DFT results

crystal	space group	case	method	remark	γ_surf [J/m^2]
Mo7Zr(201)	P4/mmm	-	r2SCAN	-	3.0
SrB2S4	P21/c	(001) surface	r2SCAN	-	0.4
PdBaGe2(131)	Cmcm	-	r2SCAN	-	0.6
Ta3S4	P63/m	(12-30) surface	r2SCAN+rVV10	-	1.2
MgSrGe(100)	Pnma	-	r2SCAN	-	0.8
PbOHCl(001)	C2/m	-	r2SCAN+rVV10	-	0.2
Cu2HgSiS4	I-42m	(001) surface	r2SCAN+rVV10	-	0.5
Zr5Ge4(201)	P41212	-	r2SCAN	-	1.8
BaNd2ZnO5	I4/mcm	(101) surface	r2SCAN	-	1.2
CaTi2SnO6	Amm2	(010) surface	r2SCAN+rVV10	-	1.2
Li2KAs(101)	Pmmn	-	r2SCAN+rVV10	-	0.5
SnCdTl2S4(110)	I-42m	-	r2SCAN+rVV10	-	0.3
Mg4Bi2O9(10-10)	P-3c1	-	r2SCAN	-	1.4
Pt3Co8(001)	C2/m	-	r2SCAN	-	2.1
LaY3S6	P21/m	(10-3) surface	r2SCAN+rVV10	-	0.9
ordered Hg0.25Zn0.75Se(010)	Pmn21	-	r2SCAN	-	0.3
CuFe2Ge2(001)	Pnma	-	r2SCAN	-	1.3
PbTi3C(100)	Pm-3m	-	LDA	-	1.8
Mn2LuO5(201)	Pbam	-	r2SCAN	-	1.2
Ti2Sc2O7(221)	C2/c	-	r2SCAN	-	0.9
Ag2Te3(130)	Fdd2	-	r2SCAN+rVV10	-	0.3
PrAl2Si2	P-3m1	(10-12) surface	r2SCAN+rVV10	-	1.1
Al7Sr2Ge(100)	P4mm	-	r2SCAN	-	0.8
ZnMg2As2(11-20)	P3m1	-	r2SCAN	-	0.8
Ta4NiAl	P4/mcc	(100) surface, no spin	r2SCAN	-	2.9
Ga3NiZr2(001)	Cm	without spin polarization	r2SCAN	-	1.7
Cs4O(101)	I41/amd	-	r2SCAN+rVV10	perhaps lowered by a distortion	0.1
CoY3O6(0001)	R-3	without spin polarization	r2SCAN	-	1.5
chalcopyrite BeGeN2(112)	-	-	r2SCAN+U	may be polar	3.2
Sn2CaO4(121)	Imma	-	r2SCAN	-	0.7
ordered Ge0.5Si0.5O2(100)	I-4	-	r2SCAN	-	1.2
SnZr3O8(100)	P-43m	-	PBEsol	-	1.5